Calculated properties

Q: What does r²SCAN+D3(BJ) give for tetragonal Sr₂NiO₂Br₂ (I4/mmm) (alternating spin-up and spin-down (110) planes) (remark: doubtful: it includes the strain energy of another functional's geometry)?
A: The total energy relative to the FM-initialised calculation is 139.9 meV per Ni atom.

Task: estimate the BEEF-vdW result for PtNi (R-3m) (no spin) (remark: doubtful: it includes the strain energy of another functional's geometry).
Answer: total energy relative to the FM-initialised calculation 80.59 meV per Ni atom